First-principles data

[r²SCAN] Cr₃Ba₂O₄Cl₂ (I4/mmm, #139): formation energy per atom = -2.4 eV per atom
[r²SCAN] Ir₃Mn₃Ge₂B (P6̄, #174): formation energy per atom = -0.4 eV per atom